Simulation summary

At the MACE-MPA-0 (machine-learned potential) level, InGa5TeSe2S3 [Cm] (remark: doubtful: it includes the strain energy of another functional's geometry) shows a ΔE_mix vs. Cm InGa₅TeSe₅ and Cm InGa₅TeS₅ of 8.202 meV atom⁻¹. At the HSE06+D3(BJ) level, InGa5TeSe3S2 [Cm] (remark: doubtful: it includes the strain energy of another functional's geometry) shows a ΔE_mix vs. Cm InGa₅TeSe₅ and Cm InGa₅TeS₅ of 1.275 meV atom⁻¹.